Relaxed structures from a DFT study of these cases:
- the reaction Al(hfac)* + F* + Hhfac(g) → Al(hfac)2* + HF(g) at a top Al atom (originally bonded to 6 F) on α-AlF3(01-12) at its sixfold site
- the reaction Al(hfac)2* + F* → Al vacancy + AlF(hfac)2(g) at a top Al atom (originally bonded to 6 F) on α-AlF3(01-12) at its sixfold site
- the reaction Al* + 3 F* → Al vacancy + AlF3(g) at a top Al atom (originally bonded to 6 F) on α-AlF3(01-12) at its sixfold site
- the reaction Al* + 3 F* + 2 Hhfac(g) → Al vacancy + AlF(hfac)2(g) + 2 HF(g) at a top Al atom (originally bonded to 6 F) on α-AlF3(01-12) at its sixfold site
- the vacancy left by removing a top Al atom (originally bonded to 6 F) and 3 F on α-AlF3(01-12) at its sixfold site
- the etch reaction AlF3(s) + 2 Hhfac(g) → AlF(hfac)2(g) + 2 HF(g) of bulk AlF3 (R-3c)
- a top Al atom (originally bonded to 6 F) carrying 1 hfac (the surface has 1 F fewer) on α-AlF3(01-12) at its sixfold site
- a top Al atom (originally bonded to 6 F) carrying 2 hfac (the surface has 2 F fewer) on α-AlF3(01-12) at its sixfold site

They can include metastable forms and reference structures, such as a clean host or a free molecule. Learned potentials proposed many of the starting structures, and made any amorphous part.

A slab (Al48C10F154H2O4), relaxed in r2SCAN+rVV10 with the first 56 atoms held:
218
Lattice="13.872 0 0 0.5614 13.8607 0 0 0 30" pbc="T T F"
F 6.68 0.451 6
F 13.616 0.451 6.001
F 3.353 3.916 6
F 10.285 3.914 6.001
F 6.958 7.379 6.001
F 13.898 7.383 6
F 3.633 10.847 6
F 10.57 10.849 6
F 1.965 0.369 7.363
F 8.901 0.369 7.363
F 3.991 1.794 7.396
F 10.927 1.794 7.397
F 5.574 3.834 7.363
F 12.509 3.834 7.362
F 0.663 5.26 7.395
F 7.6 5.259 7.396
F 2.246 7.3 7.363
F 9.181 7.299 7.362
F 4.272 8.725 7.396
F 11.207 8.725 7.395
F 5.854 10.765 7.363
F 12.791 10.765 7.363
F 0.944 12.19 7.396
F 7.88 12.19 7.396
Al 0.153 0.141 7.579
Al 7.089 0.141 7.579
Al 3.762 3.606 7.579
Al 10.697 3.606 7.58
Al 0.434 7.072 7.579
Al 7.37 7.071 7.579
Al 4.042 10.536 7.579
Al 10.978 10.537 7.579
Al 3.605 0.18 7.966
Al 10.541 0.18 7.967
Al 0.277 3.646 7.966
Al 7.214 3.645 7.967
Al 3.886 7.111 7.966
Al 10.822 7.111 7.965
Al 0.559 10.576 7.966
Al 7.494 10.576 7.966
F 6.93 1.913 8.076
F 13.866 1.913 8.076
F 2.002 3.298 8.083
F 8.938 3.297 8.086
F 3.603 5.378 8.076
F 10.539 5.378 8.075
F 5.611 6.763 8.085
F 12.546 6.763 8.082
F 7.211 8.843 8.075
F 14.147 8.843 8.077
F 2.283 10.227 8.084
F 9.219 10.228 8.083
F 3.883 12.308 8.076
F 10.819 12.308 8.077
F 5.891 13.693 8.084
F 12.827 13.693 8.084
F 4.144 3.339 9.418
F 0.815 6.796 9.416
F 7.745 6.805 9.42
F 4.423 10.266 9.413
F 11.341 10.281 9.444
F 1.091 13.744 9.444
F 8.029 13.745 9.432
F 11.058 3.353 9.457
F 3.28 0.613 9.611
F 10.228 0.601 9.612
F 6.918 4.071 9.617
F 13.845 4.051 9.619
F 3.565 7.542 9.611
F 10.505 7.519 9.615
F 7.19 11.009 9.611
F 14.111 11.006 9.608
F 5.455 0.608 10.868
F 12.402 0.594 10.882
F 7.607 2.021 10.902
F 2.135 4.064 10.865
F 4.273 5.49 10.872
F 11.209 5.473 10.928
F 5.73 7.538 10.87
F 12.673 7.525 10.862
F 0.958 8.938 10.858
F 7.877 8.951 10.867
F 2.409 10.995 10.854
F 9.349 11.003 10.929
F 4.55 12.419 10.859
F 11.499 12.403 10.899
F 0.675 1.999 10.952
F 9.073 4.065 10.952
Al 3.882 3.747 11.13
Al 0.548 7.204 11.129
Al 7.485 7.214 11.134
Al 4.158 10.679 11.122
Al 0.268 0.263 11.181
Al 7.207 0.282 11.158
Al 10.829 3.734 11.212
Al 11.102 10.666 11.192
Al 3.742 0.287 11.336
Al 10.685 0.27 11.328
Al 4.018 7.219 11.342
Al 0.697 10.664 11.326
Al 7.627 10.681 11.342
Al 0.424 3.745 11.353
Al 7.349 3.754 11.353
Al 10.957 7.208 11.35
F 3.491 2.049 11.612
F 10.435 2.017 11.626
F 5.592 3.427 11.599
F 12.559 3.4 11.615
F 7.087 5.519 11.607
F 14.04 5.509 11.608
F 2.267 6.888 11.609
F 9.197 6.891 11.612
F 3.766 8.983 11.609
F 10.7 8.965 11.61
F 12.832 10.323 11.603
F 5.867 10.357 11.592
F 7.37 12.443 11.609
F 14.32 12.419 11.618
F 2.551 13.812 11.633
F 9.495 13.81 11.617
F 6.882 0.739 12.893
F 3.595 4.227 12.869
F 7.162 7.675 12.869
F 14.116 7.678 12.867
F 10.864 11.1 12.939
F 3.852 11.155 12.856
F 4.153 0.002 13.044
F 13.783 0.653 12.968
F 10.597 4.123 12.964
F 1.121 10.377 13.039
F 11.712 13.849 13.044
F 0.862 3.511 13.061
F 7.67 3.505 13.08
F 4.4 6.954 13.065
F 11.366 6.968 13.056
F 7.961 10.378 13.054
F 9.041 0.748 14.244
F 2.157 0.706 14.33
F 8.154 12.541 14.325
F 11.316 2.074 14.362
F 4.304 2.168 14.37
F 12.724 4.18 14.365
F 0.983 5.64 14.442
F 2.388 7.622 14.423
F 9.317 7.634 14.388
F 4.561 9.094 14.401
F 11.533 9.071 14.395
F 5.995 11.072 14.439
F 12.993 11.132 14.358
F 1.26 12.54 14.367
Al 3.983 3.9 14.518
F 5.723 4.148 14.532
F 7.876 5.636 14.463
Al 0.644 7.367 14.517
Al 7.585 7.377 14.517
Al 4.263 10.833 14.501
Al 0.447 0.409 14.62
Al 7.31 0.408 14.56
Al 11.007 3.862 14.703
Al 11.242 10.81 14.669
Al 10.738 0.432 14.757
Al 0.852 10.796 14.832
Al 3.895 0.424 14.856
Al 0.564 3.893 14.881
Al 7.509 3.876 14.902
Al 4.155 7.351 14.897
Al 11.09 7.359 14.88
Al 7.773 10.806 14.874
F 0.17 2.097 15.029
F 9.274 3.493 14.985
F 10.722 5.595 15.032
F 9.526 10.468 14.995
F 10.902 12.584 15.002
F 5.658 0.075 15.068
F 7.153 2.079 15.125
F 2.368 3.535 15.089
F 3.815 5.552 15.114
F 5.951 7.028 15.086
F 12.906 7.021 15.108
F 0.497 9.024 15.117
F 7.417 9.01 15.14
F 2.644 10.475 15.067
F 4.092 12.484 15.106
O 13.132 13.779 15.518
F 3.616 0.853 16.447
O 10.317 0.982 16.442
F 0.655 11.239 16.447
F 0.999 0.251 16.536
O 11.328 3.615 16.528
F 0.339 4.228 16.5
F 7.345 4.216 16.536
F 10.79 7.735 16.48
F 3.881 7.762 16.489
O 11.549 10.727 16.498
F 7.528 11.242 16.469
F 8.416 13.829 16.502
C 13.215 13.447 16.794
C 9.513 1.495 17.279
C 13.814 0.31 17.477
C 11.744 11.447 17.483
C 10.636 3.635 17.565
C 12.479 12.652 17.628
C 8.348 0.583 17.673
F 13.567 1.586 17.693
C 9.648 2.699 17.926
F 7.336 1.192 18.238
F 11.915 5.528 18.197
F 9.315 13.434 18.428
C 10.843 4.833 18.518
F 9.76 5.618 18.457
F 9.996 10.365 18.621
F 0.96 13.61 18.564
H 8.962 2.955 18.72
H 12.724 12.827 18.669
C 11.237 10.796 18.796
F 12.024 9.768 19.11
F 10.966 4.396 19.785
F 11.244 11.661 19.825

A slab (Al48C10F154H2O4), relaxed in r2SCAN+rVV10 with the first 56 atoms held:
218
Lattice="13.872 0 0 0.5614 13.8607 0 0 0 30" pbc="T T F"
F 6.68 0.451 6
F 13.616 0.451 6.001
F 3.353 3.916 6
F 10.285 3.914 6.001
F 6.958 7.379 6.001
F 13.898 7.383 6
F 3.633 10.847 6
F 10.57 10.849 6
F 1.965 0.369 7.363
F 8.901 0.369 7.363
F 3.991 1.794 7.396
F 10.927 1.794 7.397
F 5.574 3.834 7.363
F 12.509 3.834 7.362
F 0.663 5.26 7.395
F 7.6 5.259 7.396
F 2.246 7.3 7.363
F 9.181 7.299 7.362
F 4.272 8.725 7.396
F 11.207 8.725 7.395
F 5.854 10.765 7.363
F 12.791 10.765 7.363
F 0.944 12.19 7.396
F 7.88 12.19 7.396
Al 0.153 0.141 7.579
Al 7.089 0.141 7.579
Al 3.762 3.606 7.579
Al 10.697 3.606 7.58
Al 0.434 7.072 7.579
Al 7.37 7.071 7.579
Al 4.042 10.536 7.579
Al 10.978 10.537 7.579
Al 3.605 0.18 7.966
Al 10.541 0.18 7.967
Al 0.277 3.646 7.966
Al 7.214 3.645 7.967
Al 3.886 7.111 7.966
Al 10.822 7.111 7.965
Al 0.559 10.576 7.966
Al 7.494 10.576 7.966
F 6.93 1.913 8.076
F 13.866 1.913 8.076
F 2.002 3.298 8.083
F 8.938 3.297 8.086
F 3.603 5.378 8.076
F 10.539 5.378 8.075
F 5.611 6.763 8.085
F 12.546 6.763 8.082
F 7.211 8.843 8.075
F 14.147 8.843 8.077
F 2.283 10.227 8.084
F 9.219 10.228 8.083
F 3.883 12.308 8.076
F 10.819 12.308 8.077
F 5.891 13.693 8.084
F 12.827 13.693 8.084
F 4.144 3.341 9.419
F 11.072 3.346 9.438
F 0.813 6.795 9.418
F 7.747 6.802 9.418
F 4.42 10.264 9.413
F 11.341 10.282 9.448
F 1.089 13.746 9.441
F 8.022 13.755 9.45
F 3.286 0.617 9.61
F 10.233 0.603 9.613
F 6.905 4.06 9.617
F 13.835 4.054 9.618
F 3.566 7.54 9.612
F 10.51 7.526 9.616
F 7.194 11.002 9.612
F 14.112 11.005 9.608
F 5.459 0.61 10.895
F 12.401 0.601 10.877
F 0.662 2.005 10.948
F 7.606 2.018 10.931
F 2.128 4.064 10.86
F 9.07 4.065 10.902
F 4.273 5.49 10.871
F 11.212 5.477 10.906
F 5.733 7.536 10.874
F 12.675 7.525 10.872
F 0.96 8.938 10.858
F 7.882 8.943 10.864
F 2.408 10.996 10.86
F 9.353 10.996 10.938
F 4.547 12.417 10.854
F 11.509 12.405 10.906
Al 3.88 3.748 11.131
Al 0.552 7.206 11.13
Al 7.489 7.211 11.132
Al 4.159 10.678 11.123
Al 0.265 0.263 11.177
Al 7.21 0.274 11.2
Al 10.82 3.738 11.168
Al 11.105 10.668 11.196
Al 3.742 0.287 11.332
Al 10.687 0.274 11.332
Al 0.418 3.748 11.349
Al 4.02 7.219 11.343
Al 0.698 10.664 11.327
Al 7.627 10.673 11.346
Al 7.349 3.75 11.351
Al 10.959 7.21 11.353
F 10.436 2.032 11.619
F 3.486 2.053 11.608
F 5.592 3.434 11.616
F 12.543 3.419 11.621
F 7.092 5.516 11.598
F 14.038 5.511 11.61
F 2.268 6.886 11.61
F 9.203 6.884 11.611
F 3.763 8.98 11.608
F 10.707 8.963 11.624
F 5.865 10.348 11.586
F 12.835 10.32 11.602
F 7.37 12.427 11.61
F 14.316 12.42 11.617
F 2.545 13.816 11.619
F 9.51 13.801 11.618
F 6.926 0.689 12.937
F 3.567 4.237 12.863
F 10.54 4.173 12.917
F 7.177 7.66 12.871
F 14.119 7.677 12.87
F 3.859 11.149 12.86
F 10.878 11.105 12.944
F 13.781 0.661 12.961
F 1.114 10.368 13.04
F 4.69 13.856 13.032
F 11.169 0.019 13.05
F 0.842 3.51 13.063
F 7.729 3.537 13.072
F 11.359 6.949 13.069
F 4.401 6.952 13.066
F 7.946 10.349 13.054
F 9.066 0.772 14.24
F 2.151 0.714 14.304
F 11.303 2.124 14.346
F 1.259 12.532 14.338
F 8.164 12.498 14.31
F 4.293 2.182 14.35
F 12.7 4.175 14.375
F 0.974 5.634 14.443
F 2.392 7.615 14.427
F 9.334 7.608 14.413
F 4.558 9.092 14.404
F 11.544 9.072 14.422
F 12.99 11.129 14.374
Al 3.98 3.906 14.506
F 5.718 4.177 14.469
F 7.896 5.628 14.476
Al 0.652 7.368 14.518
Al 7.593 7.366 14.521
Al 4.263 10.835 14.51
F 5.993 11.067 14.475
Al 0.45 0.4 14.606
Al 10.974 3.893 14.592
Al 7.341 0.363 14.666
Al 11.241 10.82 14.677
Al 3.89 0.429 14.838
Al 10.733 0.458 14.765
Al 0.854 10.796 14.833
Al 0.568 3.885 14.879
Al 7.487 3.869 14.89
Al 4.163 7.349 14.898
Al 11.102 7.363 14.899
Al 7.78 10.799 14.88
F 5.623 0.067 15.016
F 0.173 2.091 15.036
F 7.118 2.111 15.044
F 9.536 10.448 14.973
F 10.91 12.607 15.004
F 2.362 3.545 15.094
F 9.305 3.515 15.062
F 3.813 5.551 15.117
F 10.764 5.566 15.093
F 5.956 7.015 15.08
F 12.912 7.018 15.109
F 0.502 9.021 15.125
F 7.425 8.993 15.136
F 2.641 10.47 15.071
F 4.069 12.487 15.104
O 13.147 13.795 15.506
F 3.602 0.882 16.423
F 0.648 11.256 16.442
O 7.745 0.054 16.458
F 1.04 0.173 16.492
O 10.367 1.068 16.451
F 0.288 4.227 16.489
F 7.288 4.207 16.52
F 10.815 7.715 16.504
F 3.891 7.754 16.491
O 11.487 10.781 16.529
F 7.57 11.172 16.493
F 11.439 3.478 16.554
C 13.235 13.453 16.781
C 9.801 1.869 17.257
C 0.009 0.243 17.457
C 7.685 0.714 17.514
C 11.624 11.562 17.474
C 12.453 12.709 17.614
F 13.709 1.522 17.72
C 10.641 3.091 17.66
C 8.593 1.716 17.891
F 9.936 4.141 17.998
F 6.279 13.346 18.019
C 6.495 0.451 18.462
F 1.019 13.483 18.515
F 5.781 1.58 18.588
F 11.508 2.803 18.616
F 10.175 10.071 18.618
H 8.312 2.407 18.673
H 12.691 12.88 18.66
C 10.87 11.174 18.771
F 10.035 12.188 19.079
F 6.959 0.119 19.681
F 11.723 11.024 19.796
